DFT results

Within r2SCAN, rhombohedral Zr₂Ti₂N₃ [R3̄m] is found to have a heat of formation of -1.70 eV/atom.